Computed values

compound  space group  case  method  surface energy [J/m²]
Pt8Sn  P-31m  (10-10) surface  r²SCAN  1.67